Calculated properties

1. gallium nitride, Zn(Ga)-Ca(Ga), charge -1, spin 1/2, about Cs symmetry, nucleus: N with 4 Ga at 1.93 to 1.96 Å, 2.9 Å from the atom with the most spin, mean of 2 alike: DD-PBE0 on HSE06 geometries a_iso(¹⁴N) 3.11 MHz, dipolar hyperfine coupling T of ¹⁴N (A∥ = A_iso + 2T) 2.49 MHz, ¹⁴N NQCC 0.23 MHz, Voronoi atomic spin population ρ 0.043 electrons
2. aluminum nitride, Na(Al), charge +1, spin 3/2, about C3v symmetry, nucleus: N with 4 Al at 1.88 to 1.90 Å, 5.12 Å from the atom with the most spin, mean of 3 alike: DD-PBE0 on HSE06 geometries a_iso(¹⁴N) 0.27 MHz, dipolar hyperfine coupling T of ¹⁴N (A∥ = A_iso + 2T) 0.37 MHz, ¹⁴N NQCC 0.06 MHz, Voronoi atomic spin population ρ 0.018 electrons
3. cubic boron nitride in F4̄3m, Si(B)-C(B), charge +1, spin 1/2, about Cs symmetry, nucleus: N with 2 B at 1.49 Å and 1 Si at 1.63 Å, 2.07 Å from the atom with the most spin: PBEsol on HSE06 geometries (remark: this charge is never the stable one) a_iso(¹⁴N) 64.6 MHz, dipolar hyperfine coupling T of ¹⁴N (A∥ = A_iso + 2T) 7.12 MHz, ¹⁴N NQCC -1.06 MHz, Voronoi atomic spin population ρ 0.140 electrons